Calculated properties

| Formula | Space group | System | Functional | Remark | Result |
|---|---|---|---|---|---|
| GaInNiFe4 | Cm | - | SOGGA11 | doubtful: it includes the strain energy of another functional's geometry | energy relative to the composition-weighted average of Fe4NiGa2 and Fe4NiIn2 in their R-3m forms 13.09 meV atom⁻¹ |
| Sn6Ag12Au | R-3 | neutral interstitial oxygen atom (O_i), pure-element reservoirs, 38-atom supercell | DFT-r2SCAN | - | formation energy 0.43 eV |
| K2TlSbCl6 | R3 | neutral K vacancy (site 1 of 2), 30-atom cell, from the pure elements | DFT-r2SCAN | - | formation energy 4.27 eV |
| Mg2InBi | P4/mmm | Sn substituting for Bi, 1 in 8 | r2SCAN+SOC | doubtful: it includes the strain energy of another functional's geometry | substitutional energy -0.08 eV |
| NiCo2Ta | I-4m2 | (1 0 0) slab, thickness t = 5.4 Å | vdW-DF-cx | - | density of electronic states g(E) within roughly 0.2 eV on either side of the Fermi level 1.505 states/eV per atom; degree of spin polarisation around EF -31.57 %; largest on-site spin moment 1.374 Bohr magnetons |
| Ti3Co4Cu | R-3m | neutral Cu-on-Ti antisite (8-fold site), 32-atom cell, from the pure elements | DFT-PBEsol | - | formation energy 1.02 eV |
| Ga4Pd8Y | C2/m | mercury on the gallium site (Hg_Ga), 1 in every 8 substituted | DFT-r2SCAN | - | substitutional energy 1.45 eV |
| BiSm2O2 | I4/mmm | (1 0 1) slab, thickness t = 3.8 Å | SevenNet-0 (machine-learned potential) | - | surface formation energy 0.74 J/m^2 |
| CaPb2O2Cl2 | C2/m | - | r2SCAN+rVV10 | - | a-axis lattice constant 12.80 Å; b 3.812 Å; lattice constant c 7.831 Å; density ρ 5.943 g/cc; average distance from each atom to its closest neighbor 2.401 Å; lattice parameter β (conventional cell) 125.4 degrees |
| CoV15 | Cmmm | - | DFT-r2SCAN | - | density of electronic states g(E) within roughly 0.4 eV on either side of the Fermi level 1.398 states/eV per atom |
| RuKO3 | R-3m | - | DFT-PBEsol | without LO-TO splitting | highest-frequency Γ mode without LO–TO splitting 675 cm^-1 |
| GaNbO4 | C2/m | - | AM05 | - | calculated band gap 3.61 eV |